* low-density amorphous InGaZnO4 (5.24 g/cm³), O atom (bonded to 1 In and 2 Ga; 2.74 Å from the defect) at an O vacancy holding one H (charge +1; as H on metal; the missing O was bonded to 2 Ga and 1 Zn; nearest metals Ga at 1.8 Å, Zn at 2.0 Å, Ga at 2.7 Å, Zn at 3.1 Å and Zn at 3.6 Å): LAK on r²SCAN geometries (remark: such values missed their lab check; a learned potential made the glass) C_Q (e²qQ/h) of ¹⁷O 4.74 MHz